Simulation summary

Ba2TaP3 (Pnma)
functional: r2SCAN
cell volume per atom: 29.9 Å³ per atom

NaGdOs3Si3 (P4/nmm)
functional: BEEF-vdW, with faces that a learned potential relaxed and DFT didn't
5 nm particle formation energy from slabs optimized with a machine learning potential rather than DFT: -0.276 eV per atom

rock-salt manganese telluride
functional: r2SCAN+rVV10
formation energy per atom: -0.51 eV per atom
experiment: MnTe (hexagonal, P63/mmc): formation enthalpy = -109.2 kJ/mol (298 K)

orthorhombic InSn2Bi (Pmmn), (102) face
functional: r2SCAN+rVV10
specific surface energy: 0.50 J m⁻²